When 2H-stannic sulfide (temperature: 600, doping: 20) is calculated with a relaxation time of 10 fs in r²SCAN with spin-orbit coupling, the peak thermoelectric power factor (PF) for electrons at 600 K with a constant relaxation time of 10 fs is 51.6 μW/(cm K²) and the power factor S²σ at optimal hole doping at 600 K for a relaxation time of 10 fs is 73.7 μW/(cm K²).

We ran a relaxation time of 10 fs in r²SCAN with spin-orbit coupling on scandium trichloride [R-3] (temperature: 600, doping: 21) and found that its peak thermoelectric power factor (PF) for electrons at 600 K with a constant relaxation time of 10 fs is 24.4 μW/(cm K²) and its power factor S²σ at optimal hole doping at 600 K for a relaxation time of 10 fs is 18.6 μW/(cm K²).

When PbPtF6 [R-3m] (temperature: 600, doping: 21) is calculated with a relaxation time of 10 fs in r²SCAN with spin-orbit coupling, the peak thermoelectric power factor (PF) for electrons at 600 K with a constant relaxation time of 10 fs is 15.2 μW/(cm K²) and the power factor S²σ at optimal hole doping at 600 K for a relaxation time of 10 fs is 20.0 μW/(cm K²).

When Ca2RuH4 [I4/mmm] (temperature: 600, bands: hse06, doping: 21) is calculated with Boltzmann transport at a constant relaxation time (r²SCAN's bands fitted to HSE06's, with spin-orbit coupling), the peak thermoelectric power factor (PF) for electrons at 600 K with a constant relaxation time of 10 fs is 5.2 μW/(cm K²), the n-type PF_max (best axis, 600 K, τ = 10 fs) is 5.6 μW/(cm K²), the n-type power factor anisotropy at 600 K (best-axis peak over worst-axis value at the same doping) is 1.1, the S (p-type, 10²¹ cm⁻³, 600 K, constant τ) is 252 μV/K, the hole transport effective mass at 600 K and a carrier density of 10²¹ cm⁻³ is 5.35 m_e and the Fermi surface complexity factor at a hole concentration of 10²¹ cm⁻³ and 600 K is 1.7.

We ran a relaxation time of 10 fs in r²SCAN with spin-orbit coupling on SrBeAsH [P4/nmm] and found that its peak thermoelectric power factor (PF) for electrons at 600 K with a constant relaxation time of 10 fs is 33.8 μW/(cm K²) and its power factor S²σ at optimal hole doping at 600 K for a relaxation time of 10 fs is 30.2 μW/(cm K²).

When BaPtH6 [R-3m] (temperature: 600, doping: 21) is calculated with a relaxation time of 10 fs in r²SCAN with spin-orbit coupling, the peak thermoelectric power factor (PF) for electrons at 600 K with a constant relaxation time of 10 fs is 55.8 μW/(cm K²) and the power factor S²σ at optimal hole doping at 600 K for a relaxation time of 10 fs is 33.5 μW/(cm K²).

We ran a relaxation time of 10 fs in r²SCAN with spin-orbit coupling on AgCu3TiSe4 [P-43m] (temperature: 600, doping: 21) and found that its peak thermoelectric power factor (PF) for electrons at 600 K with a constant relaxation time of 10 fs is 32.7 μW/(cm K²) and its power factor S²σ at optimal hole doping at 600 K for a relaxation time of 10 fs is 48.6 μW/(cm K²).

We ran a relaxation time of 10 fs in r²SCAN with spin-orbit coupling on Ti2CO2 [R-3m] (temperature: 600, doping: 20) and found that its peak thermoelectric power factor (PF) for electrons at 600 K with a constant relaxation time of 10 fs is 60.2 μW/(cm K²) and its power factor S²σ at optimal hole doping at 600 K for a relaxation time of 10 fs is 28.7 μW/(cm K²).

We ran a relaxation time of 10 fs in r²SCAN with spin-orbit coupling on UOBr4 [I4/m] (temperature: 600, doping: 20) and found that its peak thermoelectric power factor (PF) for electrons at 600 K with a constant relaxation time of 10 fs is 6.2 μW/(cm K²) and its power factor S²σ at optimal hole doping at 600 K for a relaxation time of 10 fs is 12.4 μW/(cm K²).

When Cu2SiS3 [Imm2] (temperature: 600, doping: 20) is calculated with a relaxation time of 10 fs in r²SCAN with spin-orbit coupling, the peak thermoelectric power factor (PF) for electrons at 600 K with a constant relaxation time of 10 fs is 30.9 μW/(cm K²) and the power factor S²σ at optimal hole doping at 600 K for a relaxation time of 10 fs is 21.0 μW/(cm K²).